aqueous reaction Y(OH)$_2$(H$_2$O)-OSi(OH)$_3$ + H$_3$PO$_4$ (Y–O cleavage, Y silicate cluster model), 3 further explicit waters, etchant at 1 mol/L, a path on which the metal first binds the new group / ωB97M-V/SMD//B3LYP-D4 (remark: this method missed its lab check; includes the metal's uptake of water; the metal may hold too few waters; forms with a further bridge, which can be much lower, were left out) / Gibbs energy of the reactant complex relative to the separated reactants (25 °C): -121.9 kJ/mol / Gibbs energy of the first transition state relative to the separated reactants (Y-O forms, 25 °C): -104.7 kJ/mol / Gibbs energy of the first intermediate relative to the separated reactants (with the bond whole and a new group other than water on the metal, 25 °C): -146.1 kJ/mol / Gibbs energy of the second transition state relative to the separated reactants (Y-O forms, 25 °C): -122.3 kJ/mol / Gibbs energy of the second intermediate relative to the separated reactants (with the bond whole and a new group other than water on the metal, 25 °C): -151.1 kJ/mol
the aqueous cleavage of the Ge-Ge bond of GeH2(GeH3)-GeH3 (a cluster model of germanium) by HF, 2 further explicit waters, etchant at 1 mol/L, direct path with no adduct / ωB97M-V/SMD//B3LYP-D4 (remark: this method missed its lab check) / Gibbs energy of the reactant complex relative to the separated reactants (25 °C): 25.7 kJ/mol / Gibbs energy of the transition state relative to the separated reactants (Ge-F forms, Ge-Ge breaks and 3 H transfers, 25 °C): 173.1 kJ/mol / Gibbs energy of the product complex relative to the separated reactants (25 °C): 27.8 kJ/mol